Calculated properties

r2SCAN meta-GGA run on Co3RuIr4 (space group P4/mmm) finished: formation energy from the elements = 0.04 eV/atom
r2SCAN meta-GGA run on LaY2Zn4Si4 (space group Immm) finished: formation energy from the elements = -0.59 eV/atom
r2SCAN meta-GGA run on LaNbSn (space group P4/nmm) finished: formation energy from the elements = -0.47 eV/atom
r2SCAN meta-GGA run on FeNi (space group C2/m) finished: formation energy from the elements = -0.03 eV/atom
r2SCAN meta-GGA run on CsBiCr2O8 (space group P-3) finished: formation energy from the elements = -1.84 eV/atom
r2SCAN meta-GGA run on β-Au2CuAl finished: formation energy from the elements = -0.26 eV/atom
r2SCAN meta-GGA run on Ti9Cr4Co (space group P6_3/mmc) finished: formation energy from the elements = 0.01 eV/atom
r2SCAN meta-GGA run on Hf3CoNi2 (space group P4/mmm) finished: formation energy from the elements = -0.39 eV/atom